monoclinic CaFeOTe (space group No. 11) by r2SCAN meta-GGA → density 4.867 g/cc, average nearest-neighbor distance 2.295 Å, a 4.080 Å, b-axis length 6.141 Å, c lattice constant 6.834 Å, lattice angle β of the conventional cell 107.4 degrees
tetragonal CsHgNaO₂ (space group No. 107) by HSE06 hybrid DFT → density 5.210 g/cc, average nearest-neighbor distance 2.183 Å, a 4.246 Å, c lattice constant 13.74 Å, ⟨dNN⟩ (Na site, 5-fold coordination) 2.912 Å
HfNi4Cu (space group F-43m) by r2SCAN meta-GGA → density 10.83 g/cc, average nearest-neighbor distance 2.470 Å, a 6.637 Å, ⟨dNN⟩ (Hf site, 16-fold coordination) 2.784 Å
trigonal LiSScTe (space group No. 156) by HSE06 hybrid DFT → density 3.690 g/cc, average nearest-neighbor distance 2.521 Å, a 3.992 Å, c lattice constant 6.898 Å, ⟨dNN⟩ (Sc site, 3-fold coordination) 2.586 Å
cubic GeHfMg₄O₈ (space group No. 216) by r2SCAN meta-GGA → density 5.253 g/cc, average nearest-neighbor distance 1.918 Å, a 8.445 Å, ⟨dNN⟩ (Ge site, 4-fold coordination) 1.803 Å
tetragonal Cr₂GeSiY (space group No. 107) by DFT (PBEsol) (remark: not the ground state) → density 6.192 g/cc, average nearest-neighbor distance 2.499 Å, a 3.817 Å, c lattice constant 10.81 Å, ⟨dNN⟩ (Cr site, 4-fold coordination) 2.400 Å
monoclinic MgPbS₅SeSn₄ (space group No. 6) by DFT (PBEsol) → density 5.529 g/cc, average nearest-neighbor distance 2.764 Å, a 7.110 Å, b-axis length 4.050 Å, c lattice constant 9.864 Å, lattice angle β of the conventional cell 90.47 degrees
tetragonal HfRu₂Si₂ (space group No. 139) by r2SCAN meta-GGA → density 9.464 g/cc, average nearest-neighbor distance 2.484 Å, a 4.068 Å, c lattice constant 9.261 Å, ⟨dNN⟩ (Ru site, 4-fold coordination) 2.336 Å